Calculated properties

## amorphous InGaZnO4 of low density (5.53 g/cm³), O atom (bonded to 1 In and 2 Ga; 1.73 Å from the defect) at interstitial H (charge -1; as a hydroxyl; nearest metals Ga at 2.6 Å, Ga at 2.7 Å, Zn at 2.8 Å, In at 2.9 Å and In at 3.0 Å)
DFT-r2SCAN results
remark: not checked against measurements; a learned potential made the glass; metals trap two of the electrons, and in HSE06 such forms are almost never as stable as charge +1; includes a lasting rearrangement of the glass; without the cell's charged background, about 0.2 eV higher per unit of positive charge; with the core hole its sign may differ
initial-state O 1s core-level binding energy shift relative to the O average in the defect-free film: -0.26 eV
initial-state O 1s core-level shift (CLS) from the same atom's binding energy in the pristine structure: -0.05 eV